Within WC, a (010)-oriented ordered Hf0.5Zr0.5Si surface (P21/m) (7.6-Å-thick slab) (remark: doubtful) is found to have a density of states within about 0.2 eV of the Fermi level of 0.430 states/eV per atom.
Within PBE, a (100)-oriented Ta2Nb3WC6 surface (C2/m) (4.7-Å-thick slab) is found to have a density of states within about 0.2 eV of the Fermi level of 0.599 states/eV per atom.